DFT results

DFT-r2SCAN predicts that K2CaZnSTe2 (Cm) has a mean distance from the Ca site to its first shell of neighbours of 2.613 Å.
DFT-HSE06 predicts that Ca3 Mo1 O6 (C2/m, No. 12) has a mean distance from the Ca site to its first shell of neighbours of 2.351 Å.